BaCaSiO3CN2 (Cc)
functional: r2SCAN
incompressibility: 57 GPa

V3Hg2AgSr2O12 (I41/acd)
functional: r2SCAN
incompressibility: 91 GPa